compound	symmetry	theory	result
K3Y3RhO8	R-3m	DFT-r2SCAN	volume 16.1 Å³ per atom
Y2Rh2Al3	C2/m, No. 12	DFT-r2SCAN	elastic constant (C46) -1.0 GPa
MgInBi	F-43m	r²SCAN+rVV10	bulk over shear modulus 3.92; longitudinal sound speed 2.87 km/s; transverse sound speed 1.25 km/s; mean sound speed 1.41 km/s; Debye temperature 137 K; minimum lattice thermal conductivity 0.32 W/(m K)
Ca2MgPd4Sn3	P-4m2, No. 115	DFT-r2SCAN	mean Bader basin volume (Ca) 15.2 Å³; mean Bader basin volume (Mg) 7.0 Å³; mean Bader basin volume (Pd) 26.6 Å³; mean Bader basin volume (Sn) 25.2 Å³
IrZn6	Cmmm, No. 65	DFT-r2SCAN	states at the Fermi level per eV per atom of its element (Ir 5d) 0.49; states at the Fermi level per eV per atom of its element (Zn 3d) 0.008
Sr3ScIn4	P4/mmm, No. 123	DFT-r2SCAN	shear modulus 21.6 GPa; Young's modulus 54.3 GPa; Poisson ratio 0.26; density 5.28 g/cm³; hydrostatic bulk modulus 37.8 GPa; universal anisotropy index 2.3
CoHfF6	C2/m, No. 12	r²SCAN+U+rVV10	electrons per atom (filled shells, Co 3d) 7.1; band centre from the valence band top (filled shells, Co 3d) -2.05 eV; electrons per atom (filled shells, Hf 5d) 1.4; band centre from the valence band top (filled shells, Hf 5d) -4.79 eV; electrons per atom (filled shells, F 2p) 5.6; band centre from the valence band top (filled shells, F 2p) -3.76 eV
BaV2O6 (barium metavanadate)	C2/m, No. 12	DFT-r2SCAN	electron density of states mass 21 m_e; effective density of conduction states at 300 K 2.5e+21 per cm³; distance to the next conduction band 0.00 eV; hole mass 9.6 m_e; hole density of states mass 20 m_e; effective density of valence states at 300 K 2.2e+21 per cm³
Sr2Ni3PtSn4	P-4m2	DFT-r2SCAN	electrons per atom (filled shells, Sn 5p) 3.1; band centre from the Fermi level (filled shells, Sn 5p) -2.89 eV
Ba6Rh2Ag	P-31m, No. 162	DFT-r2SCAN	states at the Fermi level per eV per atom of its element (Ba 5d) 0.61; states at the Fermi level per eV per atom of its element (Rh 4d) 0.12; states at the Fermi level per eV per atom of its element (Ag 4d) 0.012
Mg2Ni12P7	P-3, No. 147	DFT-r2SCAN	unscreened plasma energy of free electrons 2.94 eV; least unscreened plasma energy over polarisations 2.75 eV; lowest plasmon 20.11 eV; plasmonic quality −ε1/ε2 at 633 nm 0.09; sunlight absorbed by an opaque piece 43 %; daylight through a 10 nm film 30 %
AgAu2Al2	P-1	DFT-r2SCAN	colour CIELAB (L*) 83; colour CIELAB (a*) 0.00; colour CIELAB (b*) -1; colour CIELAB (C*) 1